DFT results

With r2SCAN+rVV10, we obtain for the reaction Ga-O + HBr → Ga-Br + H-O of one molecule with one Ga-O bond in amorphous InGaZnO4 network (local environment of one typical 1.84 Å bond: 4 O around the attacked Ga, 2 Ga and 1 Zn around the leaving O, whose remaining bonds make 118° and 122° with that bond) (remark: this method missed its lab check on reaction energies; a learned potential made the glass; other bonds change too; the search is unsure in glasses with a metal; the molecule falls apart with no barrier; the attacked bond doesn't fully break; includes a lasting rearrangement of the glass) a ΔE_rxn (vs. free molecule + empty glass, negative = favourable) of 1.79 eV.
Calculations on the reaction SiHBr* → SiBr* + H* on Si-terminated ZrSi2(021) (axes c < a < b) with r2SCAN+rVV10//rev-vdW-DF2 (remark: not checked against measurements) yield a ΔE_r (each adsorbed species calculated separately) of -0.66 eV.
Calculations on the elementary step Ir(CF3C(O)CC(CF3)O)(CO)2* → Ir(CO)2* + CF3C(O)CC(CF3)O* over the Ir(100) slab with optB88-vdW//rev-vdW-DF2 (remark: this method puts whole depositions too far uphill) yield a ΔE_r (each adsorbed species calculated separately) of -0.40 eV.
Calculations on the reaction between adsorbed cyclo[C(CH(CH3)2)CHCHC(CH3)(O)CHCH] and adsorbed O that yields adsorbed cyclo[C(C(CH3)2)CHCHC(CH3)(O)CHCH] and OH on Ru(10-11) with rev-vdW-DF2 (remark: not checked against measurements) yield a ΔE_r (each adsorbed species calculated separately) of 0.14 eV.
With r2SCAN+rVV10//rev-vdW-DF2, we obtain for SiH4(ads) → SiH3(ads) + H(ads) on RhSi(011) (MnP structure, b < a < c), Si termination, Si precoverage 12.6 nm⁻² (surface cell area 1.58 nm²) (remark: not checked against measurements; the search may have missed a lower arrangement of the layer) a ΔE_r (each adsorbed species calculated separately) of -0.95 eV.
With rev-vdW-DF2, we obtain for the reaction Hf(NH3)Cp2Cl2* → Hf(NH3)Cp2Cl* + Cl* on Hf/N-terminated HfN(100) (remark: this method puts whole depositions too far uphill) a ΔE_r (each adsorbed species calculated separately) of -0.55 eV.
With rev-vdW-DF2, we obtain for the reaction Zr(CH3)2Cp2* → Zr(CH2)(CH3)Cp2* + H* on Al-terminated D023-ZrAl3(110) (remark: this method puts whole depositions too far uphill) a ΔE_r (each adsorbed species calculated separately) of -0.74 eV.
Calculations on the reaction C2H4* → 2 CH2* on Si-terminated HfSi(210) (axes b < c < a) with RPBE//rev-vdW-DF2 (remark: not checked against measurements) yield a ΔE_r (each adsorbed species calculated separately) of -0.01 eV.
Calculations on the reaction S-S + CH3OH → S-OCH3 + H-S of one molecule with one S-S bond in amorphous GeS2 network (at one 2.06 Å bond picked for a low product, with the attacked S bonded to 1 S and 1 Ge, and the leaving S to 1 S and 1 Ge at an angle of 95° to the bond) with r2SCAN on r2SCAN+rVV10 geometries (remark: the same calculation in r2SCAN+rVV10 missed its lab check on reaction energies; a learned potential made the glass) yield a ΔE_rxn (vs. free molecule + empty glass, negative = favourable) of 0.83 eV.
Calculations on the reaction HCHO* → HCO* + H* on Rh(111) precovered with 1.3 hfac per nm² (1.57 nm² cell, hfac: hexafluoroacetylacetonate) with optB88-vdW//rev-vdW-DF2 (remark: not checked against measurements) yield a ΔE_r (each adsorbed species calculated separately) of -0.38 eV.
With optB88-vdW//rev-vdW-DF2, we obtain for CH3OH* → CH3* + OH* on (CH3)3CN-precovered Mo(110) (2.9 (CH3)3CN/nm²) (surface cell area 1.75 nm²) (remark: not checked against measurements) a ΔE_r (each adsorbed species calculated separately) of -2.06 eV.
With r2SCAN+rVV10//rev-vdW-DF2, we obtain for the reaction Ti(CH3)Cl* → Ti(CH3)* + Cl* on Si/Ti-terminated Ti5Si3(0001) (remark: this method puts whole depositions too far uphill; run without spin, with rev-vdW-DF2's change with spin added; the program warned about an electronic state) a ΔE_r (each adsorbed species calculated separately) of -0.42 eV.
With r2SCAN+rVV10//rev-vdW-DF2, we obtain for the surface reaction cyclo[CH(SiI)CHCHCHCH]* → (Cp)* + SiI* over Ni/Si-terminated NiSi(010), axis setting b < a < c (remark: not checked against measurements) a ΔE_r (each adsorbed species calculated separately) of -0.27 eV.
Calculations on CNH2* dissociation to CNH* and H* on Mo/Si-terminated t-MoSi2(110) with optB88-vdW//rev-vdW-DF2 (remark: not checked against measurements) yield a ΔE_r (each adsorbed species calculated separately) of 0.54 eV.
With r2SCAN+rVV10, we obtain for the etch step (*Ge)(*GeH)2GeH + F(g) → (*Ge)(*GeH)2Ge• + HF(g) (F• taking H) on Ge(110), with one H on each top Ge atom (1.36 nm² cell) (remark: not checked against measurements) a reaction energy from the separated reactants to the separated products of -2.84 eV, an energy of the adsorbed products relative to the separated reactants, before desorption of -3.05 eV and an E_des of the gaseous product of 0.21 eV.
With rev-vdW-DF2, we obtain for the reaction Cu(dmap)* → Cu(CH3N(CH3)CH2C(CH3)O)* + H* on Al/Cu-terminated θ-CuAl2(101) (dmap: 1-dimethylamino-2-propoxide) (remark: this method puts whole depositions too far uphill) a ΔE_r (each adsorbed species calculated separately) of 0.79 eV.